With r²SCAN, we obtain for NbFe2Rh3 intermetallic [C2/m] a volume per atom of 14 Å3/atom.
Calculations on Cs2RuO4 [Pnma] with r²SCAN yield a volume per atom of 23 Å3/atom.
With r²SCAN, we obtain for Sc3AlCrN5 (scandium aluminum chromium nitride) [P3m1] a volume per atom of 11 Å3/atom.
With rev-vdW-DF2, we obtain for Cs2Sn2Se3 (cesium tin selenide) [P2_13] a volume per atom of 37 Å3/atom.
With r2SCAN+rVV10, we obtain for Fr2PtSb2 (francium platinum antimonide) [Cmcm] a volume per atom of 40 Å3/atom.
Calculations on KLaNiN2 (potassium lanthanum nickel nitride) [R-3m] with r²SCAN yield a volume per atom of 22 Å3/atom.
Calculations on inverse spinel FeGa2O4 [Imma] with r2SCAN+U yield a volume per atom of 10 Å3/atom.
Calculations on SrCu4O3 (strontium copper oxide) [Cm] with r²SCAN yield a volume per atom of 14 Å3/atom.